{"formula": "MgZn3Se4", "sg": "P-43m", "case": "Li on Mg's site, an ordered alloy", "xc": "DD-RSH-CAM", "r_min(Li–Se), charge state q = +1 [Å]": 2.34, "displacement of Li from the lattice site in charge state +1 [Å]": 0.43}
{"formula": "reactant complex of the gas-phase silylation MoO2(acac)2 + SiHCl3 → MoO2(SiCl3)(acac) + Hacac", "case": "singlet; Hacac: acetylacetone (enol), acac: acetylacetonate", "xc": "r2SCAN-D4//ωB97X-D3(BJ)", "remark": "not checked against measurements", "H − H(separated reactants) at 298 K [kJ/mol]": -23.3}
{"formula": "polar orthorhombic (Pca21) Hf0.75Zr0.25O2 with Sc on 12.5% of the cation sites and compensating vacancies on 3.12% of the O sites", "case": "stress-free, one quasi-random Hf21Zr7Sc4O62 cell, single domain, axis 1 the long one and 3 along the polarization as counted from fluorite", "xc": "r2SCAN+rVV10", "remark": "not checked against measurements; functionals disagree widely", "piezoelectric stress constant e33 [C/m2]": -0.55}
{"formula": "near-interface Si dangling bond with two O and one Si back-bonds at SiO2 on Si(110)", "case": "1.4 Å into the amorphous SiO2 from interface 1, total charge 0, reaction: Si-H + NH3 → Si-NH2 + H2", "xc": "RPBE", "remark": "one path at one site in one model; an end point may not be fully relaxed; more than one step, with one saddle converged; the path dips below its start; not checked against measurements", "energy barrier from the initial state to the transition state [eV]": 0.79}
{"formula": "Si", "case": "substitutional Au impurity paired with the vanadium interstitial, charge +2, spin 1, about C2v symmetry, nucleus: Si with 4 Si at 2.34 to 2.42 Å and 1 V at 2.47 Å, 2.47 Å from the atom with the most spin, mean of 2 alike", "xc": "HSE06 hybrid DFT", "remark": "rough, as it's sensitive to the k-mesh; the isotropic part lacks core polarization", "A_iso(²⁹Si) [MHz]": 24.7, "A_dip(²⁹Si) (A∥ = A_iso + 2A_dip) [MHz]": 0.81}
{"formula": "lone Co adatom on 3% biaxially compressed Ir(111)", "xc": "r2SCAN+rVV10", "remark": "not checked against measurements", "hopping diffusion barrier E_hop along the lowest-barrier direction [eV]": 0.167}
{"formula": "the gas-phase dissociative electron attachment e⁻ + Mg(OiPr)2 → Mg(OiPr) + OiPr⁻", "xc": "ωB97M-V//ωB97X-D3(BJ)", "remark": "not checked against measurements", "minimum energy thermochemically required for the reaction at 0 K [eV]": 2.40}
{"formula": "zinc-blende GaP", "sg": "F-43m", "case": "S on P's site next to S on P's site, charge +1, spin 1/2, about C2v symmetry, nucleus: P with 4 Ga at 2.35 to 2.36 Å, 9.7 Å from the atom with the most spin, mean of 4 alike", "xc": "DD-PBE0 on HSE06 geometries", "remark": "this charge is never the stable one", "net unpaired spin inside the atomic Voronoi polyhedron [electrons]": 0.002}
{"formula": "MoO2Br2(ads) → MoO2Br(ads) + Br(ads) on Mo3Si(110) (Si termination, Mo precoverage 17.7 nm⁻²)", "case": "supercell area of 1.35 nm²", "xc": "RPBE//rev-vdW-DF2", "apparent activation energy relative to the gas-phase reactant [eV]": -5.70}
{"formula": "clean AlN(10-10) slab", "case": "C atom (bonded to 3 H and N; one of 2 alike) of intact adsorbed SiH3(NMe2), surface coverage 1.08 nm⁻²", "xc": "r2SCAN ΔSCF on r2SCAN+rVV10 geometries", "remark": "not checked against measurements; at best metastable, as a reacted form is lower", "core-level C 1s binding-energy shift (relative to C bonded to 3 H and N in gaseous SiH3(NMe2)) [eV]": -1.22, "initial-state part of the C 1s shift (relative to C bonded to 3 H and N in gaseous SiH3(NMe2)) [eV]": 0.21, "final-state (screening) part of the C 1s shift (relative to C bonded to 3 H and N in gaseous SiH3(NMe2)) [eV]": -1.43}
{"formula": "H3O⁺-mediated Si–O bond hydrolysis in Si(CH3)F2–OSiH3 (low-k SiCOH cluster model) in aqueous solution", "case": "3 additional explicit water molecules, 1 M etchant, associative mechanism", "xc": "DLPNO-CCSD(T)/CBS//B3LYP-D4 plus ωB97M-V/SMD solvation", "remark": "this method missed its lab check; probably too high, as the hydronium must stay beside the bond", "Gibbs free energy of activation ΔG‡ at 25 °C for the greatest climb from the reactants or any previously reached minimum [kJ/mol]": 105.8, "log₁₀(k_TST/s⁻¹) per bond (25 °C, [etchant] = 1 M)": -5.7}
{"formula": "bare monoclinic-phase HfO2 (001) substrate", "case": "C atom (in C3H10NSi; bonded to 3 H and Si; one of 3 alike) of reacted SiMe3(NHSiMe3) (split into C3H10NSi (on Hf) and C3H9Si (on O)), surface coverage 0.95 nm⁻²", "xc": "r2SCAN on r2SCAN+rVV10 geometries", "remark": "the surface is metastable, as it has a lower form; other products may be lower", "C Bader charge (ground state) [e]": -0.74, "net Bader charge of the core-ionized carbon atom, core-hole charge included [e]": -1.40, "number of electrons gained by the adsorbate on core-hole formation from Bader analysis, which overestimates the charge transfer": 0.12, "spread of the C 1s initial-state shifts across like atoms (highest minus lowest) [eV]": 0.15}
{"formula": "additional Pt atom in organosilicate glass (SiCOH) with a 25% fraction of CH2 bridging groups", "case": "q = -1, average of the lowest-energy sites of the cells", "xc": "r2SCAN meta-GGA", "remark": "this method missed its lab check; the glass is a bond-switching model", "NN distance around Pt [Å]": 1.77}
{"formula": "wurtzite ZnO(10-10) face after fluorination to 11.9 F atoms per nm²", "case": "Xe atom (in FXe; bonded to F, and to O of the surface) of reacted XeF2 (split into FXe (on O) and F (on Zn)), surface coverage 0.75 nm⁻²", "xc": "r2SCAN ΔSCF on r2SCAN+rVV10 geometries", "remark": "not checked against measurements; the surface is metastable, as it has a lower form; other products may be lower", "initial-state Xe 3d5/2 chemical shift referenced to Xe bonded to 2 F atoms in the free XeF2 molecule [eV]": 0.59}
{"formula": "amorphous oxide of In and Zn in the atomic ratio 1:2", "case": "O atom (bonded to 2 In and 2 Zn; 3.42 Å from the defect) at an O vacancy holding two H (charge 0; as two H on metals; the missing O was bonded to 2 In and 1 Zn; nearest metals Zn at 1.8 Å, In at 1.9 Å, In at 2.4 Å, In at 3.1 Å and Zn at 3.6 Å)", "xc": "HSE06 on r2SCAN geometries", "remark": "such values missed their lab check; a learned potential made the glass", "oxygen-17 quadrupolar coupling C_Q [MHz]": 1.61}
{"formula": "one excess Fe atom in hydrogenated a-SiN at 20 at.% H", "case": "in charge state 0, mean value across supercells", "xc": "r2SCAN+rVV10 on r2SCAN geometries", "remark": "not checked against measurements; the glass is a bond-switching model; the glass settles at the lowest site, which raises the barrier; a lower path may be missing; the guest binds to a flaw of the glass in some cells", "effective migration barrier over 10 Å, measured from the lowest site [eV]": 2.67}
{"formula": "a shorted capacitor of polar (Pca21) Hf0.5Zr0.5O2 (001) between Ta-ended TaN(111) electrodes", "case": "8 cation planes thick, ordered alloy, rock-salt TaN strained to fit the film, abrupt single-domain model, polarization counted from cubic fluorite, with 1/2 F added for each outermost cation at its top interface", "xc": "TASK on r2SCAN+rVV10 geometries", "remark": "not checked against measurements; an electrode reconstructed; such voltages were far off in lab checks, mostly with the wrong sign", "top-minus-bottom electron barrier asymmetry at D = 0, expressed as a voltage [V]": -0.42}
{"formula": "protolytic elimination of HBr from SiBr(OH)3 + H2O to form Si(OH)4 in the gas phase", "xc": "r2SCAN-D4//ωB97X-D3(BJ)", "remark": "the same calculation in ωB97M-V missed its lab check on activation energies", "activation enthalpy at 298 K relative to the separated reactants on the singlet surface [kJ/mol]": 40.0}
{"formula": "aniline adsorbed on amorphous Ta2O5 with 4.7 OH per nm²", "case": "0.79 intact molecules per nm²", "xc": "HSE06-D3//r2SCAN+rVV10", "remark": "not checked against measurements; one small patch, and a learned potential made the glass; the surface is metastable, as it has a lower form", "adsorption energy, defined as E(adsorbate/surface) − E(surface) − E(free adsorbate) [eV]": -1.50}
{"formula": "amorphous InGaZnO4 cooled from the melt at 270 K/ps", "case": "O atom (bonded to 1 In and 3 Zn; 3.21 Å from the defect) at an O vacancy with one H 4.0 Å away (charge -1; as H on metal; the missing O was bonded to 2 In and 1 Ga; the metals nearest to the vacant site are Zn at 1.7 Å, In at 2.0 Å, In at 2.5 Å, Zn at 3.0 Å and Ga at 3.5 Å)", "xc": "HSE06 on r2SCAN geometries", "remark": "such values missed their lab check; a learned potential made the glass; it may ionize in a larger cell; metals trap two of the electrons, and in HSE06 such forms are almost never as stable as charge +1; the sign means little, as η is near 1", "oxygen-17 quadrupolar coupling C_Q [MHz]": 2.28}
{"formula": "C2H6 adsorbed on Al/Cu-terminated θ-CuAl2(101)", "xc": "detailed balance with unit sticking on optB88-vdW//rev-vdW-DF2", "remark": "the same calculation in rev-vdW-DF2 missed its lab check on binding energies", "log10 k_des(200 °C) in s⁻¹": 11.4, "log10 k_des(300 °C) in s⁻¹": 11.7, "log10 k_des(400 °C) in s⁻¹": 11.8}
{"formula": "a-InGaZnO (In:Ga:Zn = 2:3:1)", "case": "O atom (bonded to 1 In and 2 Ga at 1.84 to 2.10 Å) (the lower in coupling of 2 such), sample 4, generated by quenching, no defect introduced", "xc": "HSE06 on r2SCAN geometries", "remark": "such values missed their lab check; a learned potential made the glass; the sign means little, as η is near 1", "oxygen-17 quadrupolar coupling C_Q [MHz]": -5.19}
{"formula": "θ-Al2O3", "case": "Hf-vacancy pair (Hf_Al–V_Al), charge +1, spin 3/2, on the Al site with 4 O at a mean 1.77 Å and the Al site with 4 O at a mean 1.77 Å, about Cs symmetry, nucleus: Al with 6 O at 1.81 to 2.01 Å, 3.51 Å from the atom with the most spin", "xc": "HSE06 hybrid DFT", "remark": "the ground state is unsure; the isotropic part lacks core polarization", "a_iso(²⁷Al) [MHz]": -7.42, "²⁷Al dipolar hyperfine coupling b (A∥ = a_iso + 2b) [MHz]": 0.49}
{"formula": "amorphous oxide of In and Ga in the atomic ratio 1:1", "case": "O atom (bonded to 2 In and 1 Ga at 1.84 to 2.06 Å), sample 5, generated by quenching, no defect introduced", "xc": "HSE06 on r2SCAN geometries", "remark": "such values missed their lab check; a learned potential made the glass", "oxygen-17 quadrupolar coupling C_Q [MHz]": 5.40}
{"formula": "alpha-quartz SiO2", "sg": "P3221", "case": "Zr-vacancy pair (Zr_Si–V_Si), net magnetization 0 μB (q = 0), 1 μB (q = -1)", "xc": "DD-r2SCAN", "remark": "a lower electronic state was found; such values missed their lab check", "Franck–Condon shift dFC in charge state 0, from the geometry of charge state -1 [eV]": 3.39, "Franck–Condon shift dFC in charge state -1, from the geometry of charge state 0 [eV]": 5.82}
{"formula": "the reaction SiH2Cl2* → SiHCl2* + H* on Si-terminated PtSi(011) (axes b < a < c) precovered with 4.4 PF3 per nm²", "case": "1.58 nm² cell", "xc": "rev-vdW-DF2", "remark": "this method missed its lab check on clean surfaces' barriers; the layer has a lower arrangement that the search missed; the barrier may be too high, as the path starts above the reactants' lowest state; the layer rearranges into a higher form than its reference, and a lower one may exist; the search may have missed a lower arrangement of the layer", "activation energy (Ea) relative to the adsorbed reactant state [eV]": 0.92, "apparent activation energy relative to the gas-phase reactant [eV]": 0.67, "ΔEa,app (covered − clean), with gas-phase reference states [eV]": 0.70}
{"formula": "HfN", "sg": "Fm-3m", "case": "I interstitial, ground-state site, kick-out geometry with I on the N site, I neighbors: 6 Hf and 12 N, matrix N shifted off-lattice, I source gas: I2", "xc": "r2SCAN meta-GGA", "remark": "not checked against measurements; the lowest interstitial has a host atom off its site, which may take a high barrier to reach; the small cell strains the interstitial, raising its energy", "solution energy E_sol excluding zero-point energy [eV]": 14.18, "ZPE-corrected solution energy [eV]": 14.22}
{"formula": "SiC", "sg": "F-43m", "case": "S substituting for C at the Si core of the Lomer edge dislocation, Burgers vector 1/2⟨110⟩, line along ⟨110⟩, glide plane (001), core structure: 5/7 ring, one defect per 12.3 Å of line", "xc": "HSE06 on r2SCAN geometries", "remark": "not checked against measurements; the crystal between the cell's cores is strongly sheared", "ground-state charge of the core-segregated defect with EF at the middle of the band gap [e]": 2, "equilibrium charge state q in the bulk for EF = E_VBM + Eg/2 [e]": 2, "(+2/+1) transition level above the bulk valence band maximum for the defect at the dislocation core [eV]": 1.90}
{"formula": "amorphous oxide of Ga and Zn in the atomic ratio 1:1", "case": "O atom (bonded to 2 Ga and 1 Zn; 3.10 Å from the defect) at an O vacancy holding one H (charge +1; as H on metal; the missing O was bonded to 1 Ga and 2 Zn; nearest metals Zn at 1.6 Å, Zn at 1.9 Å, Ga at 2.8 Å, Ga at 3.2 Å and Ga at 3.4 Å)", "xc": "r2SCAN meta-GGA", "remark": "such values missed their lab check; a learned potential made the glass; includes a lasting rearrangement of the glass; the sign means little, as η is near 1", "oxygen-17 quadrupolar coupling C_Q [MHz]": -3.97, "quadrupole asymmetry parameter η": 0.97}
{"formula": "h-BN", "sg": "P63/mmc", "case": "vacancy on the N sublattice, net magnetization 0 μB (q = +1), 1 μB (q = 0)", "xc": "HISS", "remark": "such values missed their lab check", "Franck–Condon shift dFC in charge state +1, from the geometry of charge state 0 [eV]": 1.13, "Huang–Rhys factor for lattice relaxation after the charge-state change 0 → +1, evaluated in charge state +1": 22, "effective phonon energy at charge +1, +1/0 configuration coordinate [meV]": 47, "Franck–Condon shift dFC in charge state 0, from the geometry of charge state +1 [eV]": 0.69, "Huang–Rhys factor for lattice relaxation after the charge-state change +1 → 0, evaluated in charge state 0": 14, "effective phonon energy at charge 0, +1/0 configuration coordinate [meV]": 44}
{"formula": "the reaction (CH3)3CNH2* → CH3C(CH2)(CH3)NH2* + H* on Ru(0001) precovered with 2.9 PF3 per nm²", "case": "1.02 nm² cell", "xc": "rev-vdW-DF2", "C-H separation at the saddle point for the dissociating bond [Å]": 1.59, "abs(ν_imag) at the TS, rigid slab [cm^-1]": 936, "Q_ads^TS (Bader, net) [e]": 0.06, "ZPE correction to the forward barrier [eV]": -0.15}
{"formula": "clean GaN(10-10) slab", "case": "C atom (bonded to 3 H and C; one of 2 alike) of intact adsorbed AlMe2(OiPr), surface coverage 1.01 nm⁻²", "xc": "r2SCAN+rVV10", "remark": "at best metastable, as a reacted form is lower", "d_C-H [Å]": 1.09, "bond distance R(C–C) [Å]": 1.51, "vertical distance above the highest heavy atom of the adsorbate-free surface [Å]": 3.1}